Calculated properties

Compound	Space group	System	Theory	Remark	Result
Ba-doped m-Hf₀.₅Zr₀.₅O₂ (P21/c), 3.12 cat% Ba, with 1.56% compensating O vacancies	-	+1% biaxial strain relative to the polar phase's (111) plane, lowest-energy orientation for this phase, one Zr₁₆Hf₁₅BaO₆₃ SQS cell	r2SCAN+rVV10	-	effective coordination number of Ba 6.4; mean bond length of Ba 2.581 Å; effective coordination number of Hf 6.6; mean bond length of Hf 2.118 Å; effective coordination number of Zr 6.5; mean bond length of Zr 2.132 Å
tetragonal molybdenum silicide (Mo₅Si₃)	I4/mcm	(101) surface plane, outer planes as cut: Si/Mo/Mo/Si at depths of 0.0/0.4/1.1/1.5 Å, axes: 9.7 × 9.7 × 4.9 Å	rev-vdW-DF2	not checked against measurements	work function 4.57 eV